Y2GeO5 (C2/c, monoclinic), holes; r2SCAN + SOC; highest power factor over relaxation time (600 K) 11 ×10¹⁰ W/(m K² s); highest power factor over relaxation time (900 K) 12 ×10¹⁰ W/(m K² s)
CaSbSe2F (P4/nmm, tetragonal); r2SCAN+rVV10; daylight through a 10 nm film 46 %
AsTeSe2 (P1); HSE06 + SOC; undoped Seebeck coefficient with scattering by density of states (600 K) -16 μV/K
AlPtNi2 (I-4m2, tetragonal); r2SCAN; field gradient Vzz (Pt) 8.41 ×10²¹ V/m²; field gradient's asymmetry (Pt) 0.00
Ga2NiMn (P4/mmm, tetragonal); r2SCAN; elastic constant (C66) 12.1 GPa
pyrophyllite dehydroxylate (Al2Si4O11), Ti_Al, at the allowed chemical potentials that minimize its formation energy; r2SCAN+rVV10 with HSE06 band edges; formation energy with Fermi level at valence band top (charge 0) 0.49 eV
NiAu2Zn2 (C2/m), 197Au Mössbauer spectrum; r2SCAN; quadrupole splitting (Au) -0.67 mm/s; field gradient Vzz (Au) -6.32 ×10²¹ V/m²; field gradient's asymmetry (Au) 0.18
FeVSb (P-3m1, trigonal); r2SCAN; sizes of spin moments (with spin-orbit coupling, Fe) 2.30 μB; net spin moment (with spin-orbit coupling) 0.97 μB per formula unit
Hf2IrPd (C2/m); r2SCAN; field gradient Vzz (Ir) 27.2 ×10²¹ V/m²; field gradient's asymmetry (Ir) 0.39; quadrupole coupling size (Ir) 537 MHz; highest NQR line (Ir) 275 MHz
Ti0.49Nb0.29Zr0.09Si0.13 amorphous alloy; r2SCAN (remark: a learned potential made the glass; the density missed its lab check); Young's modulus 91.284 GPa; mean coordination by solid-angle shells 12.237; mean bond length by solid-angle shells 2.933 Å
Fe(C4H4N8)(SCN)2·2H2O (P-1, triclinic); r2SCAN + SOC (remark: The undoped crystal's own electrons and holes change the coefficient by 10 μV/K or more up to 10¹⁹ per cm³ at 600 K and up to 10²⁰ at 900 K, and the second set's often at heavier doping and lower temperature too. Those values hang on the gap, and on giving electrons and holes the same relaxation time. r2SCAN usually makes a gap too narrow; The holes are so heavy that they may hop rather than move in bands, which the calculation assumes); undoped Seebeck coefficient with scattering by density of states (300 K) -424 μV/K
Cd2GeAs4 (Pnma, orthorhombic); HSE06 + SOC; undoped carriers of each sign (300 K) 1.5e+13 per cm³